Simulation summary

1. TaVN2 (P-6m2): DFT (PBEsol) (remark: doubtful) density of states within about 0.2 eV of the Fermi level 0.090 states/eV per atom
2. ZrS$_2$, neutral missing Zr atom in a sheet, 36-site supercell: DFT (r2SCAN) ionization energy 6.58 eV